Formula, Symmetry, Method, Net moment [μB/atom]
RhTi₃Te₅, P6₃mc, r²SCAN+rVV10, 0.00
BeGaAl₂GeN₅, Cmc2₁, r2SCAN, 0.00
Co₆Ru₂Al₁₇Ge₃, Amm2, r2SCAN, 0.00
LuYCl6, R-3, r2SCAN, 0.00
Ti₄Tc₄Si₇, I4/mmm, r2SCAN, 0.00
CoPtH, P4/mmm, r2SCAN, 0.00
Cs₂ThRu₄Si₂P₂, I4/mmm, r²SCAN+rVV10, 0.00
Sr₄Zn₂O, P4/nmm, r2SCAN, 0.00
Mg₂Co₁₂Ni₈AlB₆, F4̄3m, r2SCAN, 0.63
AgZnInO₃, R3m, r2SCAN, 0.00
KLiSn₂, I4₁/acd, LDA, 0.00
Ca2In2As2Te, P63/mmc, r²SCAN+rVV10, 0.00
FeMoO₄, P1̄, r²SCAN+U+rVV10, 0.00
ilmenite CdSnO₃, R3̄, HSE06, 0.00
KSc2Ta2N5, R-3m, r²SCAN+rVV10, 0.00
MgHfN₂, I4₁/amd, r2SCAN, 0.00